- MnFeO2 (space group R-3m, No. 166): r2SCAN ΔEf -1.53 eV atom⁻¹
- MgMnSn (space group P4/nmm, No. 129): r2SCAN+rVV10 ΔEf -0.18 eV atom⁻¹
- Ba3Tm2O6 (space group R3, No. 146): r2SCAN ΔEf -3.02 eV atom⁻¹
- CaCuO2Br (space group Cmmm, No. 65): r2SCANh ΔEf -1.69 eV atom⁻¹
- KLaCuO2(CO3) (space group P4bm): r2SCAN ΔEf -2.13 eV atom⁻¹
- CoAsO4 (space group P2/c, No. 13), without spin polarization: r2SCAN+U ΔEf -1.27 eV atom⁻¹
- RaPaUO6 (space group P4/nmm, No. 129): r2SCAN+U ΔEf -3.64 eV atom⁻¹
- ScAl3O6 (space group R3, No. 146): HSE06 ΔEf -3.24 eV atom⁻¹